When a sheet of Sb2Se2Te (R3m) (3 layers) is calculated with r2SCAN+D3(BJ) (remark: doubtful), the electron affinity χ is 4.1 eV.

When the tetragonal Sc2Se2Te(100) surface (I-4m2) (4.1 Å thick film) is calculated with GGA-PBEsol, the electron affinity χ is 4.4 eV.